La3Fe2Cr2CmO12 [No. 25] / DFT-HSE06 / largest site-projected moment magnitude in the curium atomic spheres: 6.56 μ_B / highest Fe on-site moment magnitude within atom-centered spheres: 3.96 μ_B / highest Cr on-site moment magnitude within atom-centered spheres: 2.37 μ_B
Cs2KZrF6 [R-3] / DFT-HSE06 / highest Zr on-site moment magnitude within atom-centered spheres: 0.39 μ_B
CaCeInCl6 [No. 163] / DFT-HSE06 / highest Ce on-site moment magnitude within atom-centered spheres: 0.98 μ_B
RbKUF6 [No. 163] / DFT-HSE06 / highest U on-site moment magnitude within atom-centered spheres: 1.66 μ_B
AgCuO2 [No. 47] / DFT-HSE06 / highest Cu on-site moment magnitude within atom-centered spheres: 0.52 μ_B / highest Ag on-site moment magnitude within atom-centered spheres: 0.27 μ_B / highest O on-site moment magnitude within atom-centered spheres: 0.14 μ_B
Ra2UZrO6 [No. 225] / DFT-HSE06 / highest U on-site moment magnitude within atom-centered spheres: 1.66 μ_B
Sr4Y2Cu4Fe2O15 [No. 69] / DFT-HSE06 / highest Fe on-site moment magnitude within atom-centered spheres: 3.20 μ_B / highest Cu on-site moment magnitude within atom-centered spheres: 0.69 μ_B
MgFe2I8 [C2/m] / DFT-HSE06 / highest Fe on-site moment magnitude within atom-centered spheres: 3.86 μ_B / highest I on-site moment magnitude within atom-centered spheres: 0.15 μ_B
SrAcCuO4 [Cmcm] / DFT-HSE06 / highest Cu on-site moment magnitude within atom-centered spheres: 0.97 μ_B / highest O on-site moment magnitude within atom-centered spheres: 0.21 μ_B
Mn2SnO4 [No. 55] / DFT-HSE06 / highest Mn on-site moment magnitude within atom-centered spheres: 4.20 μ_B
C14H28CuN2O12S2 [No. 2] / DFT-HSE06 / highest Cu on-site moment magnitude within atom-centered spheres: 0.80 μ_B
Na5LiCo2(CO3)2(PO4)2 [No. 1] / DFT-HSE06 / highest Co on-site moment magnitude within atom-centered spheres: 2.63 μ_B
Sr2Pb2DyCu3O8 [No. 123] / DFT-HSE06 (remark: 4f moments left out) / highest Cu on-site moment magnitude within atom-centered spheres: 0.67 μ_B
C18H8N5S2 [P21/m] / DFT-HSE06 / highest N on-site moment magnitude within atom-centered spheres: 0.11 μ_B
BaSrMgNbO6 [No. 216] / DFT-HSE06 / highest O on-site moment magnitude within atom-centered spheres: 0.18 μ_B
Mg2MnTaO6 [No. 11] / DFT-HSE06 / highest Mn on-site moment magnitude within atom-centered spheres: 3.35 μ_B
TiNiIrAl [No. 216] / DFT-HSE06 / highest Ni on-site moment magnitude within atom-centered spheres: 1.07 μ_B / highest Ti on-site moment magnitude within atom-centered spheres: 0.12 μ_B
Rb2VBr6 [No. 71] / DFT-HSE06 / highest V on-site moment magnitude within atom-centered spheres: 1.03 μ_B
SrLa2Cu2O6 [I4/mmm] / DFT-HSE06 / highest Cu on-site moment magnitude within atom-centered spheres: 0.67 μ_B
CsFe2Br8 [No. 12] / DFT-HSE06 / highest Fe on-site moment magnitude within atom-centered spheres: 3.87 μ_B / highest Br on-site moment magnitude within atom-centered spheres: 0.15 μ_B
KAg2MnCl6 [No. 1] / DFT-HSE06 / highest Mn on-site moment magnitude within atom-centered spheres: 4.48 μ_B / highest Ag on-site moment magnitude within atom-centered spheres: 0.30 μ_B / highest Cl on-site moment magnitude within atom-centered spheres: 0.14 μ_B
Sr2LaCu4O8 [Cmmm] / DFT-HSE06 / highest Cu on-site moment magnitude within atom-centered spheres: 0.70 μ_B
CsLiMnCl4 [No. 11] / DFT-HSE06 / highest Mn on-site moment magnitude within atom-centered spheres: 4.33 μ_B
SmCu3Fe4O12 [Im-3] / DFT-HSE06 (remark: 4f moments left out) / highest Fe on-site moment magnitude within atom-centered spheres: 3.98 μ_B
K2BaFeO4 [No. 82] / DFT-HSE06 / highest Fe on-site moment magnitude within atom-centered spheres: 3.03 μ_B / highest O on-site moment magnitude within atom-centered spheres: 0.12 μ_B
Ca2MgCr2O8·2H2O [No. 2] / DFT-HSE06 / highest Cr on-site moment magnitude within atom-centered spheres: 0.77 μ_B
NaTlMnCl4 [No. 11] / DFT-HSE06 / highest Mn on-site moment magnitude within atom-centered spheres: 4.30 μ_B
Sr3PaV2O9 [No. 1] / DFT-HSE06 / highest V on-site moment magnitude within atom-centered spheres: 1.46 μ_B
AgCu2IrCl8 [No. 2] / DFT-HSE06 / highest Cu on-site moment magnitude within atom-centered spheres: 0.60 μ_B
α-Nb3Br8 / DFT-HSE06 / highest Nb on-site moment magnitude within atom-centered spheres: 0.19 μ_B
CaLaNiO4 [No. 107] / DFT-HSE06 / highest Ni on-site moment magnitude within atom-centered spheres: 1.14 μ_B
Rb3IrO4 [No. 139] / DFT-HSE06 / highest Ir on-site moment magnitude within atom-centered spheres: 0.69 μ_B / highest O on-site moment magnitude within atom-centered spheres: 0.22 μ_B